Calculated properties

| Formula | Symmetry | Functional | Incompressibility [GPa] | experimental value |
|---|---|---|---|---|
| IST (In₃SbTe₂) | Immm | r²SCAN+rVV10 | 53 | - |
| Li₅Ti₈O₁₆ | P1 | r²SCAN+rVV10 | 170 | - |
| NaGaW₂O₈ | P2/c | r²SCAN+U | 105 | - |
| Ac₂Ge₂Te | R3̄m | r²SCAN+D4 | 58 | - |
| La₃Ta₂N₆ | I4/mmm | r2SCAN | 172 | - |
| brownmillerite Sr2In2O5 | Ima2 | r²SCAN+rVV10 | 114 | - |
| ScInTe₃ | C2/m | r2SCAN | 38 | - |
| Y₃Rh₆Ga₅ | Pmmn | r2SCAN | 138 | - |
| NaZnAl | Imma | r2SCAN | 46 | - |
| PtInGe | P4/nmm | r2SCAN | 116 | - |
| SrCa2(PO4)2 | R-3m | r2SCAN | 106 | - |
| BaTi₄Se₈ | R3̄m | r²SCAN+rVV10 | 36 | - |
| Ca₂CoTeO₆ | P2₁/c | r²SCAN+U | 147 | - |
| Zn3Al2SeS5 | R3 | r²SCAN+rVV10 | 56 | - |
| B3 beryllium selenide | - | r2SCAN | 80 | bulk modulus = 92.2 GPa |
| Sc₄Al₂O | I4/mmm | r2SCAN | 85 | - |
| tetragonal lead titanate | P4mm | r²SCAN+rVV10 | 90 | bulk modulus = 81.56 GPa |
| potassium tetrachromate (K₂Cr₄O₁₃) | Pc | r²SCAN+U | 16 | - |
| ScAlGe | Cmcm | r2SCAN | 96 | - |
| ZnSc₃N₂ | P6₃/mmc | r2SCAN | 125 | - |
| Suzuki phase Na₆MnCl₈ | - | r2SCAN | 24 | - |
| half-Heusler ScPtBi | - | r²SCAN+rVV10 | 114 | - |
| CuSn₂As₃ | Cc | r2SCAN | 63 | - |
| CrPSe₃ | C2/m | r²SCAN+rVV10 | 34 | - |
| Zr₂Ge | I4/mcm | r2SCAN | 127 | - |
| Sc₆Fe₂Tl | Immm | r2SCAN | 67 | - |
| CaNb₆Sn₆ | P6/mmm | r²SCAN+rVV10 | 121 | - |
| TaBSe | R3̄m | r2SCAN | 57 | - |
| SrCa₃V₄O₁₂ | Pm | r²SCAN+U+rVV10 | 187 | - |
| alumotantite (aluminum tantalate) | - | r2SCAN | 262 | - |
| Ag6(TeO6)(O2) | R-3 | r²SCAN+rVV10 | 67 | - |
| Cu2BeSnS4 | I-4 | r²SCAN+rVV10 | 86 | - |